Q: What does PBEsol give for ordered Al1.5Ga0.5S2Se (Cm)?
A: The arithmetic mean of the Voigt and Reuss shear moduli is 19.48 GPa, the modulus of elasticity (Hill average) is 47.70 GPa, the Poisson's ratio (Voigt–Reuss–Hill average) is 0.224, the longitudinal acoustic velocity (polycrystalline average) is 4.265 km s⁻¹ and the transverse acoustic velocity v_T in polycrystalline form is 2.543 km s⁻¹.